Calculated properties

At the r²SCAN level, Ir2TiV (Cmcm) shows an elastic constant C44 of 166 GPa, an elastic constant C55 of 108 GPa and an elastic constant C66 of 125 GPa.